Computed values

A surface Mo atom (bonded to 10 Mo, and to Cl of the adsorbate; level with the adsorbate-free surface's top heavy atom; one of 3 alike) beside intact adsorbed WOCl4 on bare Mo(110) slab (at a coverage of 0.89/nm²) was studied in PBEsol ΔSCF on r²SCAN+rVV10 geometries (remark: its lab check passed, but had no case like this; partly dissociated, with a bond stretched by over 18%; at best metastable, as a reacted form is lower), where its core-level Mo 3d5/2 binding energy (from the Fermi level, calibrated to one measured line) equals 227.77 eV and its core-level Mo 3d5/2 binding-energy shift (relative to the substrate's own line) equals -0.12 eV.